First-principles data

With spin-polarized r2SCAN+rVV10 on geometries relaxed without spin, we obtain for a ferroelectric Pca2_1 Hf0.5Zr0.5O2(001) film sandwiched between Ta-terminated TaN(111) electrodes under short-circuit conditions (8 cation planes thick, ordered alloy, rock-salt TaN strained to fit the film, abrupt single-domain model, polarization counted from cubic fluorite, polarized from bottom to top, with one O moved from the film's outermost layer into the electrode at the bottom interface, one per 79 Å², neutral cell) (remark: not checked against measurements; an electrode reconstructed; the defect is spread over several sites; an unfinished lab check has two electrodes in the wrong order) a net energy of relocating that O atom into the electrode of 0.60 eV.